Simulation summary

Calculations on BeTe (F-43m) (+0.8% biaxial strain in the (001) plane) with PBEsol+D3 yield an energy relative to the unstrained cell of 0.842 meV/atom and a mean in-plane stress, positive in tension of 0.815 GPa.
Calculations on hexagonal diamond Si (#194) (+2% biaxial strain parallel to (0001)) with SCC-DFTB (tight binding) yield an energy relative to the unstrained cell of 11.11 meV/atom and a mean in-plane stress, positive in tension of 4.252 GPa.
Calculations on rutile O2Sn (#136) (+1.5% equibiaxial strain in (001), other strain components zero) with PET-MAD-S 1.6 (machine-learned potential) yield an energy relative to the unstrained cell of 6.748 meV/atom and a mean in-plane stress, positive in tension of 5.704 GPa.
Calculations on BGaP2 (#156) (+3.6% equibiaxial strain in (0001), other strain components zero) with PET-OMat-S (machine-learned potential) yield an energy relative to the unstrained cell of 28.27 meV/atom and a mean in-plane stress, positive in tension of 7.386 GPa.
Calculations on Ge2Si (#141) (+1% biaxial strain parallel to (001)) with LAK yield an energy relative to the unstrained cell of 2.136 meV/atom and a mean in-plane stress, positive in tension of 1.486 GPa.
Calculations on SiSn (#186) (+1.5% biaxial strain parallel to (0001)) with PBEsol yield an energy relative to the unstrained cell of 5.052 meV/atom and a mean in-plane stress, positive in tension of 1.981 GPa.
Calculations on Pb2S2SeSn (#139) (+1.5% equibiaxial strain in (001), other strain components zero) with LDA yield an energy relative to the unstrained cell of 5.493 meV/atom and a mean in-plane stress, positive in tension of 2.297 GPa.
With PBE+D3, we obtain for GeMgN2 (#156) (+3% biaxial strain parallel to (0001)) an energy relative to the unstrained cell of 19.13 meV/atom and a mean in-plane stress, positive in tension of 7.998 GPa.